We ran SevenNet-0 (machine-learned potential) on CaY2O2 (I4/mmm, No. 139) (remark: doubtful: it relaxed to a cell whose proportions differ from the given one's by over 8%) and found that its VRH shear modulus G is 15.19 GPa, its E_VRH is 41.00 GPa, its stiffness matrix element C11 is 88.67 GPa, its stiffness matrix element C12 is 71.25 GPa, its stiffness matrix element C13 is 32.58 GPa and its stiffness matrix element C33 is 37.21 GPa.